ordered Sr0.5Ca0.5F (R-3m) was studied in DFT (r2SCAN), where its lattice constant a equals 4.140 Å, its lattice constant c equals 18.62 Å, its density equals 2.987 g/cm³, its mean distance to the nearest neighbour equals 2.338 Å and its shortest distance between two atoms equals 2.275 Å.

Si substituting for In (site 1 of 3) in In3Ga3B2As8 (Pm) (1 in 6) was studied in DFT (r2SCAN), where its lattice constant a equals 6.957 Å, its lattice constant b equals 3.934 Å, its lattice constant c equals 13.01 Å, its mean distance from the doped site to its 4 nearest neighbours equals 2.466 Å and its change in volume per atom equals -1.406 %.